Calculated properties

Crystal, Space group, Case, Functional, Remark, Result
α-quartz GeO2, P3_121, "yttrium–vacancy defect pair (Y_{Ge}–V_{O}), q = +1", r²SCAN, such values missed their lab check, "Ge 2p binding energy shift relative to defect-free bulk in the initial-state approximation (single atom 2.1 Å from the defect centre) 1.52 eV; initial-state O 1s BE shift vs. pristine bulk (one atom at 2.2 Å from the defect center, lower-valued of 2 distinct environments there) 1.04 eV; initial-state O 1s core-level shift (CLS, binding-energy scale) from pristine bulk for one atom in the shell 2.2 Å from the defect center, higher in value of the shell's 2 site classes 1.16 eV; O 1s binding energy shift relative to defect-free bulk in the initial-state approximation (single atom 2.3 Å from the defect centre) 0.98 eV; O 1s binding energy shift relative to defect-free bulk in the initial-state approximation (single atom 2.8 Å from the defect centre) -0.94 eV; O 1s binding energy shift relative to defect-free bulk in the initial-state approximation (single atom 3.1 Å from the defect centre) 0.44 eV"
gaseous GeF3(NH2), -, name: aminotrifluorogermane, G0W0@ωB97X-D3(BJ)//ωB97X-D3(BJ), not checked against measurements, "binding energy of occupied level 7 counted down from the HOMO, degenerate levels counted once 20.3 eV; binding energy of occupied level 8 counted down from the HOMO, degenerate levels counted once 28.4 eV; binding energy of occupied level 9 counted down from the HOMO, degenerate levels counted once 36.9 eV; binding energy of occupied level 10 counted down from the HOMO, degenerate levels counted once 37.7 eV"
α-cristobalite SiO2(101) with 4.9 Si-CH3 per nm², -, "etch step (*O)3Si(CH3) + HF(g) + H2O(g) → (*O)3SiF + CH4(g) + H2O(g) (HF replacing CH3, with H2O as the proton's relay), cell area 1.63 nm²", transition-state theory on rev-vdW-DF2//r2SCAN+rVV10, r2SCAN+rVV10 missed its lab check on barriers, log10 of the rate constant in s⁻¹ for reaction from the adsorbed state at 25 °C -21.2; log10 of the rate constant in s⁻¹ for reaction from the adsorbed state at 250 °C -7.4; log10 of the rate constant in s⁻¹ for reaction from the adsorbed state at 600 °C -0.1
zinc segregated at the Ru(0001)∥Ta-terminated WC-type TaN(0001) coincidence interface, -, "solute coverage 1 atom per 1.01 nm², 16:13 coincidence cell, 13.9° rotation, TaN strained 2.2% and 2.2%", PBEsol, "the same calculation in r2SCAN missed its lab check; an idealized interface, with no sites tried inside the TaN; the conductor would break within itself first", "Rice-Wang change in work of separation per solute atom, solute on the Ru fracture surface (negative if embrittling) -0.71 eV"
beta-Si3N4, P6_3/m, "carbon–vacancy defect pair (C_{Si}–V_{N}), 3-fold Si-coordinated N site, mean distance 1.74 Å, total magnetic moment 1 μB for q = -2 and 0 μB for q = -3, metastable configuration for q = -2", DD-r2SCAN, it has rearranged away from the named sites; the same atoms are lower as another defect; such values missed their lab check, "reorganisation energy λ for q = -2, starting at the q = -3 equilibrium geometry 1.44 eV; Huang–Rhys S of the final charge state -2 after a vertical transition at the geometry of charge state -3 22; effective phonon energy ħΩ in charge state -2, along the -2/-3 configuration coordinate 60 meV; reorganisation energy λ for q = -3, starting at the q = -2 equilibrium geometry 1.05 eV; Huang–Rhys S of the final charge state -3 after a vertical transition at the geometry of charge state -2 16; effective phonon energy ħΩ in charge state -3, along the -2/-3 configuration coordinate 57 meV"
CH3CH2OH* → CH2CH2OH* + H* on Ru(0001) precovered with 11.8 F/nm², -, supercell area of 1.02 nm², harmonic transition-state theory on rev-vdW-DF2, "this method missed its lab check on clean surfaces' barriers; the barrier may be too high, as the path starts above the reactants' lowest state", "log₁₀ of the forward rate constant kf (s⁻¹) at 200 °C -4.9; log₁₀ of the forward rate constant kf (s⁻¹) at 300 °C -2.0; log₁₀ of the forward rate constant kf (s⁻¹) at 400 °C 0.0; log10 of the reverse rate constant in s⁻¹ at 300 °C, per site at unit coverages 11.1"
A-La2O3, -, "hafnium–silicon defect pair (Hf_{La}–Si_{La}), energetically preferred configuration in each charge state", r²SCAN, not checked against measurements, "lowest eigenvalue of the elastic dipole tensor in charge state +2, with the Fermi level at the VBM (positive for lattice expansion) -23.3 eV; intermediate principal value of the force dipole tensor (elastic dipole, positive for dilation of the crystal) in the +2 charge state, EF at the valence band top -18.8 eV; highest elastic dipole principal value for the defect with charge +2, Fermi level at the top of the valence band (expansion positive) 3.5 eV"
rutile TiO2, P42/mnm, "Ru on Ti's site, net spin 3 μB at charge +1 and 2 μB at charge 0, in a metastable form at charge +1", DD-r2SCAN, depends on the cell's size; the host also self-traps holes; such values missed their lab check, emission linewidth at 0 K for hole capture by the 0 charge state 0.50 eV
"p(2×1)-O/W(110) (0.5 ML, threefold hollow)", -, "surface W atom (bonded to O and 10 W, and to 2 O of the adsorbate; 1.1 Å below the adsorbate-free surface's top heavy atom) beside reacted RuO4 (split into O2Ru (on W) and 2 × O (on W)), surface concentration Γ = 0.88 nm⁻²", r2SCAN ΔSCF on r2SCAN+rVV10 geometries, "its lab check passed, but had no case like this; other products may be lower", "W 4f7/2 core-level binding energy (CLBE, Fermi-level reference, aligned to one measured peak) 31.95 eV; ΔBE(W 4f7/2) vs. the substrate peak 0.56 eV; W 4f7/2 core-level shift excluding final-state screening, relative to the same line of the substrate 0.67 eV; ΔBE_final(W 4f7/2) vs. substrate peak -0.11 eV"
Al3Ni2, P-3m1, "freestanding 1.15-nm-diameter nanowire oriented along the [2-1-10] direction, 31 atoms per unit cell, composition Al19Ni12", r²SCAN, not checked against measurements, "formation energy per atom relative to the bulk compound at 0 K (chemical potential of excess atoms taken from aluminum metal) 0.635 eV atom⁻¹; nominal-area surface energy γ (0 K, excess atoms at the chemical potential of bulk Al metal) 2.18 J m⁻²"
amorphous In-Ga-Zn oxide (In:Ga:Zn = 1:1:2), -, "Zn atom (bonded to 4 O at 1.90 to 2.28 Å), defect-free, quenched sample 8", r2SCAN with semicore states, such values missed their lab check; a learned potential made the glass, nuclear quadrupole coupling constant C_Q of ⁶⁷Zn 36.7 MHz
GaAs, -, "iridium atom occupying a gallium lattice site (Ir_{Ga}), μ_tot(q = +2) = 0 μB, μ_tot(q = +1) = 1 μB", r²SCAN, this method missed its lab check, (1+/2+) level relative to the valence band maximum 0.03 eV; (1+/2+) level's depth below the conduction band minimum 0.93 eV